First-principles data

We ran r2SCAN on r2SCAN+rVV10 geometries on a free-standing Hf0.5Zr0.5O2 slab (parent phase: tetragonal P42/nmc, orientation: (001), cation layers: 6) (alternating Hf/Zr planes, 2 Cl substituting for each of 1 O per 26 Å² per side, indexed to a 3.6 × 3.6 × 5.2 Å cell) (remark: not checked against measurements; the bare film is only metastable; it may have no barrier to the lower form; only metastable) and found that its energy change from the bare film (per O replaced by 2 Cl, taking up HCl and giving off H2O, negative if favorable) is -0.176 eV.

We ran LDA on r2SCAN+rVV10 geometries on a free-standing (112) film of 8 cation layers cut from tetragonal (P42/nmc) ZrO2 (indexed on a 3.6 × 3.6 × 5.2 Å cell, with 3 H2O taken up on each face per 37 Å² cell) (remark: the same calculation in r2SCAN+rVV10 missed its lab check; the bare film is only metastable; it may have no barrier to the lower form; only metastable) and found that its energy change from the bare film (per H2O taken up, negative if favorable) is -1.774 eV.

When a freestanding HfO2 membrane with (101) faces and 8 cation layers, derived from the polar oIII polymorph (Pca2_1) (substitutional N (positive side) and F (negative side) on O sites, 1 of each per 36 Å², polar c-axis) is calculated with LDA on r2SCAN+rVV10 geometries (remark: not checked against measurements; the bare film is only metastable), the energy change from the bare film (per pair of charges put on the faces, taking up HF and NH3 and giving off H2O, negative if favorable) is -0.334 eV.